Calculated properties

GdScS$_{3}$ (Pnma); optB88-vdW; spin moment of Gd: 6.88 μB